Sn4Co (space group P4/nbm), +1% biaxial strain in the (001) plane by GGA-PBEsol => average volume per atom 22.0 Å^3/atom
CuAgBaSe2 (space group Cmme) by r²SCAN => average volume per atom 24.5 Å^3/atom
AlAuMg2Te4 (space group I-42m) by GGA-PBEsol => average volume per atom 31.3 Å^3/atom
In6N2P3Sb (space group Pm), -0.5% biaxial strain in the (010) plane by r²SCAN => average volume per atom 23.0 Å^3/atom
Bi2TeI (space group R-3m), -0.8% biaxial strain in the (0001) plane by r2SCAN+D3(BJ) => average volume per atom 38.1 Å^3/atom
Ti3Si5Ge (space group C2), -2.25% uniaxial strain along [100] by GGA-PBEsol => average volume per atom 13.9 Å^3/atom
CrCu2GeSe4 (space group I-42m), +1.5% biaxial strain in the (001) plane by CHGNet 0.3.0 (machine-learned potential) => average volume per atom 22.9 Å^3/atom
As2S2Se (space group Pnnm) by r²SCAN => average volume per atom 23.3 Å^3/atom
TaFePb2O6 (space group Pmm2), -1% uniaxial strain along [001] by r²SCAN (remark: not the ground state) => average volume per atom 13.1 Å^3/atom
AlCu5Ni6 (space group Immm), +1% uniaxial strain along [010] by PET-OMat-S (machine-learned potential) => average volume per atom 11.3 Å^3/atom
Nb5MnIr4 (space group P4/mmm) by HISS => average volume per atom 15.4 Å^3/atom
C4Cl3CoO4Pb (space group R3) by DFT-LDA => average volume per atom 18.2 Å^3/atom
SiGe4 (space group R-3m), -2% biaxial strain in the (11-20) plane by MACE-MPA-0 (machine-learned potential) => average volume per atom 22.1 Å^3/atom
Na2SiS3 (space group Cmc21) by BEEF-vdW => average volume per atom 24.4 Å^3/atom
MgHg4S5 (space group P3m1), P3m1 order with 20% unlike pairs by r²SCAN => average volume per atom 25.5 Å^3/atom
MoSeTe (space group Cm) by DFT-LDA => average volume per atom 22.3 Å^3/atom